Calculated properties

Task: estimate the PBE (five facets) result for RhGa (B<sub>2</sub>) with Ga richness of 0.2.
Answer: contribution of the dominant facets to the total surface area 100 %

Task: estimate the PBE (five facets) result for ScRh (B<sub>2</sub>) with Rh richness of 0.8.
Answer: contribution of the dominant facets to the total surface area 56.4 %

Task: estimate the PBE surface energies in the Wulff construction result for TiRe (B2) at Re richness 0.2.
Answer: contribution of the dominant facets to the total surface area 91.8 %